Computed values

GGA-PBE run on NiCuAl3 [P-3m1, no. 164] finished: density ρ = 4.688 g/cm^3, average nearest-neighbor distance = 2.437 Å, unit-cell edge length a = 4.110 Å, cell length c = 9.838 Å, mean distance between the nickel site and the 11 closest atoms = 2.570 Å
DFT-LDA run on VPt2Si3 [Pmc2_1, no. 26] finished: density ρ = 10.44 g/cm^3, average nearest-neighbor distance = 2.419 Å, unit-cell edge length a = 3.451 Å, lattice parameter b = 9.006 Å, cell length c = 5.376 Å, mean distance between the vanadium site and the 10 closest atoms = 2.577 Å
GGA-PBEsol run on La2NiSiTe6 [P4/mmm, no. 123] finished: density ρ = 6.819 g/cm^3, average nearest-neighbor distance = 2.741 Å, unit-cell edge length a = 5.178 Å, cell length c = 10.26 Å, mean distance between the tellurium site and the 2 closest atoms = 2.581 Å
GGA-PBEsol run on BaSrCr2O6 [Fm-3m, no. 225], (001)-plane biaxial strain: +1% finished: density ρ = 6.157 g/cm^3, average nearest-neighbor distance = 2.081 Å, minimum distance from Ba to its nearest neighbors = 2.718 Å, largest Ba–ligand distance in the first coordination shell = 2.743 Å, out-of-plane strain ε⊥ for the (001) orientation = -0.832 %
GGA-PBE run on TiWAl2 [I4/mmm] finished: density ρ = 7.592 g/cm^3, average nearest-neighbor distance = 2.757 Å, unit-cell edge length a = 3.899 Å, cell length c = 8.222 Å, mean distance between the tungsten site and the 12 closest atoms = 2.807 Å
GGA-PBE run on ZrN [P6_3/mmc, no. 194] finished: density ρ = 7.199 g/cm^3, average nearest-neighbor distance = 2.299 Å, unit-cell edge length a = 3.194 Å, cell length c = 5.495 Å, mean distance between the zirconium site and the 6 closest atoms = 2.299 Å [experiment: ZrN (Fm-3m): density 7.35 g/cm³ (theoretical full density)]
r²SCAN run on HgS [P63mc], started as P63mc (form 2) finished: density ρ = 7.376 g/cm^3, average nearest-neighbor distance = 2.571 Å, unit-cell edge length a = 4.200 Å, cell length c = 20.57 Å, shortest Hg nearest-neighbor distance = 2.570 Å [experiment: HgS (alpha, P3121): density 8.1 g/cm³ (298 K)]
GGA-PBE run on TiCrC2 [P4/mmm, no. 123] (remark: not the ground state) finished: density ρ = 5.478 g/cm^3, average nearest-neighbor distance = 2.083 Å, unit-cell edge length a = 3.002 Å, cell length c = 4.166 Å, mean distance between the chromium site and the 6 closest atoms = 2.110 Å
GGA-PBEsol run on CsCl-type RbCl, (110)-plane biaxial strain: +2.4% finished: density ρ = 3.318 g/cm^3, average nearest-neighbor distance = 3.355 Å, minimum distance from Rb to its nearest neighbors = 3.355 Å, largest Rb–ligand distance in the first coordination shell = 3.448 Å, out-of-plane strain ε⊥ for the (110) orientation = -1.768 % [experiment: unstrained RbCl (cubic, Fm-3m): density 2.76 g/cm³ (298 K)]
GGA-PBEsol run on Ga3N2Sb [I-4m2, no. 119] finished: density ρ = 6.134 g/cm^3, average nearest-neighbor distance = 2.131 Å, unit-cell edge length a = 3.148 Å, cell length c = 19.61 Å, mean distance between the nitrogen site and the 4 closest atoms = 1.954 Å
GGA-PBEsol run on W4N3 [I4/mmm, no. 139] finished: density ρ = 16.90 g/cm^3, average nearest-neighbor distance = 2.114 Å, unit-cell edge length a = 4.217 Å, cell length c = 8.590 Å, mean first-shell distance ⟨R⟩ for the W site = 2.147 Å
GGA-PBE run on MgZnO2 [Pmc2_1, no. 26] finished: density ρ = 4.116 g/cm^3, average nearest-neighbor distance = 1.988 Å
GGA-PBE run on Li2Pd3SO8 [R-3m, no. 166] finished: density ρ = 5.137 g/cm^3, average nearest-neighbor distance = 1.837 Å, unit-cell edge length a = 5.979 Å, cell length c = 15.45 Å, mean distance between the sulfur site and the 6 closest atoms = 1.702 Å
r²SCAN run on AgGaTe2 [I-42d] finished: density ρ = 5.860 g/cm^3, average nearest-neighbor distance = 2.679 Å, unit-cell edge length a = 6.357 Å, cell length c = 12.14 Å, mean distance between the tellurium site and the 4 closest atoms = 2.714 Å [experiment: density 6.05 g/cm³ (chalcopyrite, X-ray), a = 6.301, c = 11.96 Å (chalcopyrite, 298 K)]
PBE+D3(BJ) run on Zr4S3Se3Te2 [Pm, no. 6] finished: density ρ = 5.287 g/cm^3, average nearest-neighbor distance = 2.629 Å, unit-cell edge length a = 6.203 Å, lattice parameter b = 3.716 Å, cell length c = 12.99 Å, lattice parameter β (conventional cell) = 90.04 degrees
GGA-PBE run on LiAlO2 [P3m1] finished: density ρ = 2.663 g/cm^3, average nearest-neighbor distance = 1.783 Å, unit-cell edge length a = 3.065 Å, cell length c = 5.051 Å, mean distance between the aluminum site and the 4 closest atoms = 1.831 Å [experiment: LiAlO2 (phase not stated): density 2.55 g/cm³]
r²SCAN run on rutile HfO2 finished: density ρ = 9.398 g/cm^3, cell length c = 3.206 Å [experiment: HfO2 (phase not stated): density 10.01 g/cm³]
GGA-PBEsol run on LiC [P6_3/mmc, no. 194] finished: density ρ = 1.435 g/cm^3 [experiment: LiC (orthorhombic, Immm): density 1.3 g/cm³]
GGA-PBE run on ZnO [P6_3mc, no. 186] finished: density ρ = 5.449 g/cm^3, average nearest-neighbor distance = 2.004 Å, unit-cell edge length a = 3.277 Å, cell length c = 16.00 Å, mean distance between the oxygen site and the 4 closest atoms = 2.005 Å [experiment: ZnO (zincite, P63mc): density 5.67 g/cm³]
GGA-PBE run on Ba2MgS3 [P-6, no. 174] finished: density ρ = 2.919 g/cm^3, average nearest-neighbor distance = 2.618 Å, unit-cell edge length a = 7.584 Å, cell length c = 4.513 Å, mean distance between the magnesium site and the 3 closest atoms = 2.380 Å
GGA-PBEsol run on Ca2ZrPbO6 [P4/mmm] finished: density ρ = 5.538 g/cm^3, average nearest-neighbor distance = 2.227 Å, unit-cell edge length a = 4.152 Å, cell length c = 8.253 Å, mean distance between the calcium site and the 12 closest atoms = 2.930 Å
GGA-PBE run on ZrTaGe2 [Immm, no. 71] finished: density ρ = 9.559 g/cm^3, average nearest-neighbor distance = 2.694 Å, unit-cell edge length a = 3.797 Å, lattice parameter b = 4.954 Å, cell length c = 7.710 Å, mean distance between the tantalum site and the 10 closest atoms = 2.953 Å
GGA-PBE run on MnPd [C2/m, no. 12] (remark: not the ground state) finished: density ρ = 8.775 g/cm^3, average nearest-neighbor distance = 2.664 Å, unit-cell edge length a = 9.559 Å, lattice parameter b = 2.950 Å, cell length c = 4.517 Å, lattice parameter β (conventional cell) = 106.4 degrees
GGA-PBEsol run on Ag2CdGeSe4 [Fmm2] finished: density ρ = 5.785 g/cm^3, average nearest-neighbor distance = 2.480 Å
GGA-PBEsol run on Bi2O5 [Cmmm] finished: density ρ = 6.973 g/cm^3, average nearest-neighbor distance = 2.101 Å, unit-cell edge length a = 4.192 Å, lattice parameter b = 13.99 Å, cell length c = 4.045 Å, mean distance between the bismuth site and the 6 closest atoms = 2.133 Å
GGA-PBEsol run on B2 AlCo [Pm-3m] finished: density ρ = 6.294 g/cm^3, average nearest-neighbor distance = 2.451 Å, unit-cell edge length a = 2.830 Å, mean distance between the cobalt site and the 8 closest atoms = 2.451 Å [experiment: density 6.1 g/cm³, a = 2.854 Å (β)]
GGA-PBE run on CoFeB2 [Amm2, no. 38] finished: density ρ = 7.195 g/cm^3, average nearest-neighbor distance = 1.968 Å, unit-cell edge length a = 3.004 Å, lattice parameter b = 2.867 Å, cell length c = 7.310 Å, mean distance between the iron site and the 7 closest atoms = 2.125 Å
GGA-PBEsol run on WGe2 [I4/mmm, no. 139] finished: density ρ = 12.24 g/cm^3, average nearest-neighbor distance = 2.673 Å, unit-cell edge length a = 3.303 Å, cell length c = 8.185 Å, mean distance between the germanium site and the 10 closest atoms = 2.713 Å [experiment: density 12.1 g/cm³ (MoSi2 type, X-ray density, Ge-rich limit of homogeneity range, X-ray powder diffraction), a = 3.32, c = 8.192 Å (MoSi2 type, Ge-rich limit of homogeneity range, quenched from 77 kbar synthesis, X-ray powder diffraction)]
r²SCAN run on BaHg2PAs [P4mm, no. 99] finished: density ρ = 7.030 g/cm^3, average nearest-neighbor distance = 2.803 Å, unit-cell edge length a = 4.549 Å, cell length c = 7.355 Å, mean distance between the mercury site and the 4 closest atoms = 2.802 Å
GGA-PBE run on TaNbSe8 [P422, no. 89] finished: density ρ = 6.482 g/cm^3, average nearest-neighbor distance = 2.598 Å, unit-cell edge length a = 5.988 Å, cell length c = 6.471 Å, mean distance between the selenium site and the 5 closest atoms = 2.807 Å
GGA-PBEsol run on MnPdNiIn [F-43m, no. 216] finished: density ρ = 9.551 g/cm^3, average nearest-neighbor distance = 2.664 Å, unit-cell edge length a = 6.152 Å, mean distance between the palladium site and the 8 closest atoms = 2.664 Å
GGA-PBEsol run on PtFeNi6 [Fm-3m, no. 225], (001)-plane biaxial strain: +0.75% finished: density ρ = 11.13 g/cm^3, average nearest-neighbor distance = 2.508 Å, minimum distance from Ni to its nearest neighbors = 2.508 Å, largest Ni–ligand distance in the first coordination shell = 2.529 Å, out-of-plane strain ε⊥ for the (001) orientation = -0.892 %